Q: What does r²SCAN+SOC give for In3SbTe2 (Immm) (at 1 GPa)?
A: The volume is 28.8 Å³/atom.

Q: What does optB88-vdW give for MgZn$_{3}$TeS$_{2}$Se (#38)?
A: The volume is 23.9 Å³/atom.

Q: What does r²SCAN+SOC give for Ti$_{3}$WCu$_{2}$ (#123)?
A: The volume is 14.9 Å³/atom.

Task: estimate the PET-OMat-S (machine-learned potential) result for ZrNb$_{2}$W (#123).
Answer: volume 18.9 Å³/atom